Computed values

Compound, Symmetry, System, Functional, Remark, Result
product complex of the gas-phase protolysis Co(EtCp)2 + CH3OH → Co(CH3O)(EtCp) + EtCpH, -, doublet; EtCpH: 1-ethylcyclopentadiene, r2SCAN-D4//ωB97X-D3(BJ), not checked against measurements, "enthalpy minus the summed enthalpies of the isolated reactants, all at 298 K 27.9 kJ mol⁻¹"
TiSi, "Pnma, no. 62", Si-site Ca, r2SCAN meta-GGA, -, Ca Bader charge 0.97 e; magnetic moment on the Ca atom 0 Bohr magnetons; relaxation volume ΔV_rel 14.0 Å³; minimum Ca-Ti distance 2.48 Å; minimum Ca-Si distance 2.76 Å
monoclinic ZrO2, "P21/c, no. 14", "Zr-site Ni, total magnetization (μB): 2 for q = -2, 1 for q = -3", DD-r2SCAN, such values missed their lab check, structural relaxation energy of the q = -2 state from the atomic positions of the q = -3 state 1.57 eV
a free-standing (100) film of 6 cation layers cut from polar orthorhombic (Pca21) Hf0.5Zr0.5O2, -, "polar axis c, Hf and Zr in alternate planes, 1×2 cell, bare, doped with 1 Be for Hf and 1 O vacancy per 51 Å² cell, dopants in the outermost cation layer at the face with the lower vacuum level before doping", r2SCAN+rVV10, not checked against measurements; the k-mesh can miss a band edge, "IP (face with the higher vacuum level prior to doping) 7.58 eV; ionization potential, face with the lower vacuum level before doping 7.38 eV; electron affinity at the face with the higher vacuum level before doping 3.51 eV; electron affinity on the side that had the lower vacuum level in the undoped film 3.30 eV; calculated energy band gap (counting any surface states) 4.08 eV"
amorphous In-Ga-O with In:Ga = 3:1, -, "In atom (neighbours O at 2.07, 2.11, 2.12 and 2.14 Å; H at 1.88 Å; nearest metal Ga at 3.04 Å; 1.88 Å from the defect) at an O vacancy holding one H (charge +1; as H on metal; the missing O was bonded to 4 In; nearest metals In at 2.0 Å, In at 2.2 Å, In at 2.4 Å, In at 2.6 Å and In at 3.3 Å)", HSE06 on r2SCAN geometries, "such values missed their lab check, which had only other elements; a learned potential made the glass; the sign means little, as η is near 1", ¹¹⁵In quadrupolar coupling constant C_Q -252 MHz; electric field gradient asymmetry parameter 0.88
Si diffusion along the coincidence interface of Rh(111) with N-terminated TiN(111), -, "matched at 16:13 surface cells, rotated by 13.9°, TiN strained by -0.4% and -0.4%", DFT (PBEsol), the same calculation in r2SCAN missed its lab check; an idealized interface, "E_m of the Si–vacancy complex on Rh sites, ∥ [-101] 1.65 eV; E_m of the Si–vacancy complex on Rh sites, ∥ [1-21] 1.65 eV"
reaction Rh(C2H4)2(Cp)* → Rh(C2H4)2* + (Cp)* on Rh(100), -, -, rev-vdW-DF2, "this method missed its lab check; the barrier may be too low, as DFT didn't follow the whole path", "apparent activation barrier, referenced to the gas-phase reactant -3.20 eV"
H interstitial close to the Ge(001)/GeO2 interface, -, "0.3 Å from interface 1 on the amorphous GeO2 side, Fermi level at the Ge VBM, H2 molecules as reference, 1 O neighbours (q = +1), 1 Ge neighbours (q = -1)", HISS, one site in one model; includes a wider rearrangement of the stack; not checked against measurements, E_form(q = -1) 1.51 eV
"In-Ga-Zn oxide (amorphous, 1:2:1 metal atomic ratio)", -, "O atom (bonded to 2 Ga and 1 Zn; 3.90 Å from the defect) at an O vacancy (charge +2; the missing O was bonded to 2 In, 1 Ga and 1 Zn; nearest metals Ga at 2.1 Å, In at 2.3 Å, Zn at 2.6 Å, In at 3.1 Å and Zn at 3.3 Å)", HSE06 on r2SCAN geometries, such values missed their lab check; a learned potential made the glass, electric quadrupole coupling constant C_Q of the O-17 nucleus 5.97 MHz
CO overlayer on Ir(100), -, surface cell area 1.19 nm², rev-vdW-DF2, "the surface itself rearranges; a forced packing, past saturation", "ΔE_ads per adsorbate (mean, 18.5 nm^-2, negative = exothermic) -0.71 eV"
Co, "P63/mmc, no. 194", "[-12-10] step on the (10-10) surface, monolayer-high step on the unreconstructed (30-31) vicinal surface, 11.9 Å wide terraces with closely spaced top two planes, PBEsol minimum-energy edge termination with 8-fold coordinated Co as its least coordinated atom", r2SCAN+rVV10 on rescaled PBEsol geometries, such dipoles came out smaller than the few measured ones, step dipole per period along the edge (positive values lower the work function) -0.016 D
gas-phase electron-impact dissociative ionization e + WF5(NiPr2) → WF5⁺ + NiPr2 + 2e, -, -, PBE0-D3(BJ)//ωB97X-D3(BJ), not checked against measurements, thermodynamic threshold (T = 0 K) 11.97 eV